Crystal & Case & Method & Remark & Thermochemical reaction threshold ΔE(0 K) [eV] \\
\hline
gas-phase negative ion formation via e⁻ + SnH$_{2}$I → SnHI⁻ + H & - & r2SCAN-D4//ωB97X-D3(BJ) & not checked against measurements & 0.02 \\
gas-phase ion-pair formation e⁻ + Nb(OEt)2 → Nb(OEt)⁺ + OEt⁻ + e⁻ & - & r2SCAN-D4//ωB97X-D3(BJ) & not checked against measurements & 9.51 \\
gas-phase ion-pair dissociation e⁻ + MoOCl$_{3}$ → MoCl$_{3}$⁺ + O⁻ + e⁻ & - & r2SCAN-D4//ωB97X-D3(BJ) & not checked against measurements & 13.58 \\
gas-phase DEA channel Al(CF3)Cl2 + e⁻ → AlCl2⁻ + CF3 & - & ωB97M-V//ωB97X-D3(BJ) & not checked against measurements & 0.96 \\
gas-phase ion-pair formation e⁻ + Y(MeCp) → Y⁺ + MeCp⁻ + e⁻ & - & PBE0-D3(BJ)//ωB97X-D3(BJ) & not checked against measurements; a ground state's spin is unsure & 8.59 \\
gas-phase dissociative ionization e⁻ + MoEtCl4 → MoCl4⁺ + C2H5 + 2 e⁻ & - & r2SCAN-D4//ωB97X-D3(BJ) & not checked against measurements & 9.49 \\
the gas-phase dissociative electron attachment e⁻ + WF2(NH2) → WF(NH2) + F⁻ & - & CCSD(T)//ωB97X-D3(BJ) & not checked against measurements; a ground state's spin is unsure & 2.40 \\
gas-phase ion-pair dissociation e⁻ + SOI$_{2}$ → SI$_{2}$⁺ + O⁻ + e⁻ & - & r2SCAN-D4//ωB97X-D3(BJ) & not checked against measurements & 11.16 \\
the gas-phase dissociative electron attachment e⁻ + OsCp2 → OsCp⁻ + Cp & - & ωB97M-V//ωB97X-D3(BJ) & not checked against measurements; a ground state's spin is unsure & 6.07 \\
gas-phase dissociative electron attachment e⁻ + GaMe2(iPr) → GaMe(iPr) + CH3⁻ & - & ωB97M-V//ωB97X-D3(BJ) & not checked against measurements & 3.16 \\
GeBr⁺ + I + 2e⁻ channel in electron ionization of gaseous GeBrI & - & PBE0-D3(BJ)//ωB97X-D3(BJ) & not checked against measurements & 10.14 \\
electron-induced loss of a singly charged chlorine cation from gas-phase SnF$_{2}$Cl leaving neutral SnF$_{2}$ and 2 free electrons & - & B2GP-PLYP-D3(BJ)//ωB97X-D3(BJ) & not checked against measurements & 14.34 \\
gas-phase dissociative electron attachment e⁻ + SbH2(iPr) → SbH(iPr) + H⁻ & - & PBE0-D3(BJ)//ωB97X-D3(BJ) & not checked against measurements & 2.13 \\
gas-phase negative ion formation via e⁻ + CHBr$_{3}$ → CHBr$_{2}$⁻ + Br & - & ωB97M-V//ωB97X-D3(BJ) & not checked against measurements & 0.80 \\
the gas-phase ion-pair formation e⁻ + La(OH)3 → La(OH)2⁺ + OH⁻ + e⁻ & - & CCSD(T)//ωB97X-D3(BJ) & not checked against measurements & 8.40 \\
electron-induced loss of a singly charged chlorine cation from gas-phase TaCl$_{3}$Br leaving neutral TaCl$_{2}$Br and 2 free electrons & - & ωB97M-V//ωB97X-D3(BJ) & not checked against measurements; a ground state's spin is unsure & 17.43 \\
the gas-phase dissociative electron attachment e⁻ + YBr3 → YBr2⁻ + Br & - & r2SCAN-D4//ωB97X-D3(BJ) & not checked against measurements & 3.42 \\
gas-phase dissociative electron attachment e⁻ + Ru(iPrCp)2 → Ru(iPrCp) + iPrCp⁻ & - & r2SCAN-D4//ωB97X-D3(BJ) & not checked against measurements & 4.25 \\
gas-phase dissociative ionization e⁻ + Hf(NHMe)(OMe)3 → Hf(OMe)3⁺ + NHMe + 2 e⁻ & - & ωB97M-V//ωB97X-D3(BJ) & not checked against measurements & 10.12 \\
gas-phase dissociative electron attachment e⁻ + C6H5Br → C6H4Br⁻ (SMILES Brc1[c]cccc1) + H & parent molecule: bromobenzene & B2GP-PLYP-D3(BJ)//ωB97X-D3(BJ) & not checked against measurements & 3.05 \\
the gas-phase ion-pair formation e⁻ + GaCl2(OCH2CF3) → GaCl(OCH2CF3)⁺ (rearranged) + Cl⁻ + e⁻ & - & B2GP-PLYP-D3(BJ)//ωB97X-D3(BJ) & not checked against measurements & 8.24 \\
Co(CO)$_{3}$⁺ + F + 2e⁻ channel in electron ionization of gaseous CoF(CO)$_{3}$ & - & r2SCAN-D4//ωB97X-D3(BJ) & not checked against measurements; a ground state's spin is unsure & 11.94 \\
gas-phase ion-pair formation e⁻ + i-C4H10 → iPr⁺ + CH3⁻ + e⁻ & parent molecule: isobutane & ωB97M-V//ωB97X-D3(BJ) & not checked against measurements & 10.88 \\
electron-induced loss of a singly charged chlorine cation from gas-phase AsCl$_{2}$ leaving neutral AsCl and 2 free electrons & - & CCSD(T)//ωB97X-D3(BJ) & not checked against measurements & 15.97 \\
the gas-phase dissociative electron attachment e⁻ + Co(NH2)(chd) → Co(NH2)⁻ + chd & chd: 1,3-cyclohexadiene & r2SCAN-D4//ωB97X-D3(BJ) & not checked against measurements; a ground state's spin is unsure & 1.29 \\
the gas-phase dissociative ionization e⁻ + WO2(OH)(OtBu) → WO(OH)(OtBu)⁺ + O + 2 e⁻ & - & r2SCAN-D4//ωB97X-D3(BJ) & not checked against measurements & 14.35 \\
gas-phase dissociative attachment (e + SiCl$_{2}$(NH$_{3}$) → Cl + SiCl(NH$_{3}$)⁻, anion made up of weakly associated fragments) & - & CCSD(T)//ωB97X-D3(BJ) & not checked against measurements & 3.79 \\
gas-phase dissociative electron attachment e⁻ + AlH2(NEtMe) → AlH(NEtMe)⁻ + H & - & r2SCAN-D4//ωB97X-D3(BJ) & not checked against measurements & 2.53 \\
gas-phase ion-pair formation e⁻ + SiCpF → SiCp⁺ + F⁻ + e⁻ & - & B2GP-PLYP-D3(BJ)//ωB97X-D3(BJ) & not checked against measurements & 7.87 \\
the gas-phase dissociative electron attachment e⁻ + GaCl3(NCMe) → GaCl2(NCMe)⁻ (as loosely held pieces) + Cl & NCMe: acetonitrile & r2SCAN-D4//ωB97X-D3(BJ) & not checked against measurements & 1.52 \\
the gas-phase ion-pair formation e⁻ + ReOF2 → ReOF⁺ + F⁻ + e⁻ & - & CCSD(T)//ωB97X-D3(BJ) & not checked against measurements; some of this molecule's thresholds have a large triples correction & 11.17 \\
the gas-phase dissociative electron attachment e⁻ + VO(OiPr) → V(OiPr) + O⁻ & - & ωB97M-V//ωB97X-D3(BJ) & not checked against measurements; unsure, as CCSD(T) disagrees & 4.89 \\